First-principles data

| compound | system | method | remark | absolute IR intensity A per cell (E ∥ surface, both directions summed) [km/mol] |
|---|---|---|---|---|
| H-terminated Si(110) (apart from the reaction site) | band of the Si-H stretch of SiH bonded to Ge (one mode per cell) at the reacting site after the step SiH3* → SiH* + H2(g) (at two bonded surface atoms (Ge-SiH3 and Ge-H)), cell covering 1.3 square nanometres | GGA-PBEsol | not checked against measurements; the product may have lower forms; rough, from few k-points | 250 |